Simulation summary

compound, case, method, remark, energy of the transition state relative to the gas-phase reactant [eV]
the reaction HCOOH* → HCO* + OH* on Ir(111) precovered with 1.9 (Cp) per nm², 1.61 nm² cell, RPBE//rev-vdW-DF2, the layer has a lower arrangement that the search missed; any barrier to entering the layer is left out, 0.74